Simulation summary

Q: What does DFT-PBEsol give for the Ta-Co-Ga compound TaCo2Ga (Fm-3m)?
A: The density of states within about 0.4 eV of the Fermi level is 0.546 states/eV per atom and the spin polarisation near the Fermi level is -7.26 %.